DFT results

Compound & System & Theory & Remark & Result \\
\hline
antimony-doped wurtzite AlN (25% of cation sites) & single-domain, fully relaxed Al$_{36}$Sb$_{12}$N$_{48}$ supercell, one special quasi-random structure & HSE06 hybrid DFT & the same calculation in r2SCAN+rVV10 missed its lab check & piezoelectric coefficient d$_{33}$ 0.5 pm/V; piezoelectric coefficient d$_{31}$ 0.5 pm/V; piezoelectric coefficient d$_{15}$ -2.2 pm/V; d$_{33}$,f of a substrate-clamped film along the c axis 0.88 pm/V \\
polar orthorhombic HfO$_{2}$ (space group Pca2_1) with 3.12% of the cations replaced by Sc and 3.12% by Ta & zero stress, single Hf$_{30}$ScTaO$_{64}$ SQS, single domain, axis 1 ∥ long axis, axis 3 ∥ P (fluorite reference) & r²SCAN+rVV10 & not checked against measurements & piezoelectric coefficient d$_{33}$ -2.0 pm/V; piezoelectric coefficient d$_{31}$ -2.7 pm/V; piezoelectric coefficient d$_{32}$ -1.8 pm/V; piezoelectric coefficient d$_{15}$ -2.5 pm/V; piezoelectric coefficient d$_{24}$ 6.5 pm/V; d$_{33}$,f of a substrate-clamped film along the c axis -3.41 pm/V \\
antimony-doped wurtzite GaN (4.17% of cation sites) & single-domain, fully relaxed Ga$_{46}$Sb$_{2}$N$_{48}$ supercell, one special quasi-random structure & DFT (PBEsol) & the same calculation in r2SCAN+rVV10 missed its lab check; functionals disagree widely & piezoelectric coefficient d$_{33}$ 0.8 pm/V; d$_{33}$,f of a substrate-clamped film along the c axis 0.30 pm/V \\
polar orthorhombic (Pca21) ZrO$_{2}$ with Mg on 6.25% of the cation sites and compensating vacancies on 3.12% of the O sites & zero stress, single Zr$_{30}$Mg$_{2}$O$_{62}$ SQS, single domain, axis 1 ∥ long axis, axis 3 ∥ P (fluorite reference) & DFT (PBEsol) & not checked against measurements & piezoelectric coefficient d$_{33}$ -1.2 pm/V; piezoelectric coefficient d$_{31}$ 1.7 pm/V; piezoelectric coefficient d$_{32}$ -3.7 pm/V; piezoelectric coefficient d$_{15}$ 0.4 pm/V; piezoelectric coefficient d$_{24}$ 14.5 pm/V; d$_{33}$,f of a substrate-clamped film along the c axis -2.05 pm/V \\
Li and B co-doped wurtzite ZnO (16.7% and 16.7% of cation sites, respectively) & single-domain, fully relaxed Zn$_{32}$Li$_{8}$B$_{8}$O$_{48}$ supercell, one special quasi-random structure & HSE06 hybrid DFT & the same calculation in r2SCAN+rVV10 missed its lab check & piezoelectric coefficient d$_{33}$ 11.9 pm/V; piezoelectric coefficient d$_{31}$ -5.2 pm/V; piezoelectric coefficient d$_{15}$ -7.4 pm/V; d$_{33}$,f of a substrate-clamped film along the c axis 7.16 pm/V \\
polar orthorhombic (Pca21) Hf$_{0.25}$Zr$_{0.75}$O$_{2}$ with Ca on 3.12% of the cation sites and compensating vacancies on 1.56% of the O sites & zero stress, single Zr$_{24}$Hf$_{7}$CaO$_{63}$ SQS, single domain, axis 1 ∥ long axis, axis 3 ∥ P (fluorite reference) & DFT-LDA & not checked against measurements & piezoelectric coefficient d$_{33}$ -3.1 pm/V; piezoelectric coefficient d$_{31}$ 0.2 pm/V; piezoelectric coefficient d$_{32}$ -3.2 pm/V; piezoelectric coefficient d$_{15}$ -1.3 pm/V; piezoelectric coefficient d$_{24}$ 8.8 pm/V; d$_{33}$,f of a substrate-clamped film along the c axis -4.17 pm/V \\
lanthanum-doped wurtzite GaN (25% of cation sites) & single-domain, fully relaxed Ga$_{36}$La$_{12}$N$_{48}$ supercell, one special quasi-random structure & r2SCAN meta-GGA & the same calculation in r2SCAN+rVV10 missed its lab check & piezoelectric coefficient d$_{33}$ 7.2 pm/V; piezoelectric coefficient d$_{31}$ -4.2 pm/V; piezoelectric coefficient d$_{15}$ -9.4 pm/V; d$_{33}$,f of a substrate-clamped film along the c axis 3.83 pm/V \\
Ga and Lu co-doped wurtzite AlN (4.17% and 4.17% of cation sites, respectively) & single-domain, fully relaxed Al$_{44}$Ga$_{2}$Lu$_{2}$N$_{48}$ supercell, one special quasi-random structure & DFT (PBEsol) & the same calculation in r2SCAN+rVV10 missed its lab check & piezoelectric coefficient d$_{33}$ 6.7 pm/V; piezoelectric coefficient d$_{31}$ -2.8 pm/V; piezoelectric coefficient d$_{15}$ -3.3 pm/V; d$_{33}$,f of a substrate-clamped film along the c axis 4.83 pm/V \\
wurtzite GaN with La on 33.3% of the cation sites & stress-free, one quasi-random Ga32La16N48 cell, single domain & r²SCAN+rVV10 & this method missed its lab check & piezoelectric coefficient d$_{33}$ 13.3 pm/V; piezoelectric coefficient d$_{31}$ -8.6 pm/V; piezoelectric coefficient d$_{15}$ -22.5 pm/V; d$_{33}$,f of a substrate-clamped film along the c axis 4.95 pm/V \\
wurtzite GaN with Ca on 8.33% of the cation sites and Ta on 4.17% of the cation sites & stress-free, one quasi-random Ga42Ca4Ta2N48 cell, single domain & r2SCAN meta-GGA & the same calculation in r2SCAN+rVV10 missed its lab check & piezoelectric coefficient d$_{33}$ 4.4 pm/V; piezoelectric coefficient d$_{31}$ -2.0 pm/V; piezoelectric coefficient d$_{15}$ -3.3 pm/V; d$_{33}$,f of a substrate-clamped film along the c axis 3.01 pm/V \\
Be and Sn co-doped wurtzite GaN (12.5% and 12.5% of cation sites, respectively) & single-domain, fully relaxed Ga$_{36}$Be$_{6}$Sn$_{6}$N$_{48}$ supercell, one special quasi-random structure & r2SCAN meta-GGA & the same calculation in r2SCAN+rVV10 missed its lab check & piezoelectric coefficient d$_{33}$ 3.0 pm/V; piezoelectric coefficient d$_{31}$ -1.5 pm/V; piezoelectric coefficient d$_{15}$ -2.8 pm/V; d$_{33}$,f of a substrate-clamped film along the c axis 2.26 pm/V \\
polar orthorhombic (Pca21) Hf$_{0.5}$Zr$_{0.5}$O$_{2}$ with Cd on 3.12% of the cation sites and compensating vacancies on 1.56% of the O sites & zero stress, single Zr$_{16}$Hf$_{15}$CdO$_{63}$ SQS, single domain, axis 1 ∥ long axis, axis 3 ∥ P (fluorite reference) & HSE06 hybrid DFT & not checked against measurements & piezoelectric coefficient d$_{33}$ -1.2 pm/V; piezoelectric coefficient d$_{31}$ -3.5 pm/V; piezoelectric coefficient d$_{32}$ -2.2 pm/V; piezoelectric coefficient d$_{15}$ -3.2 pm/V; piezoelectric coefficient d$_{24}$ 6.4 pm/V; d$_{33}$,f of a substrate-clamped film along the c axis -2.89 pm/V \\